Q: What does PET-OMAD-S (machine-learned potential) give for KCdP (space group P63/mmc)?
A: The lowest ω_opt(Γ) (< 0 if imaginary) is 46.10 1/cm, the average κL at 300 K is 1.935 W m⁻¹ K⁻¹, the κL perpendicular to c at 300 K is 2.479 W m⁻¹ K⁻¹, the lattice thermal conductivity in the c direction at 300 K is 0.846 W m⁻¹ K⁻¹ and the Tr(κL)/3 at 300 K with zero isotopic mass variance is 1.961 W m⁻¹ K⁻¹.